Simulation summary

* zinc-blende ZnS(110) at full H₂S coverage (one per top Zn), one third dissociatively adsorbed as SH and H, reaction S-H* + ZnEt2 → S-ZnEt* + C2H6 (first ligand exchange), A = 1.22 nm² per surface cell: r²SCAN+rVV10 (remark: the reference surface relaxed to a lower form) d_Zn-S (new bond, final state) 2.37 angstrom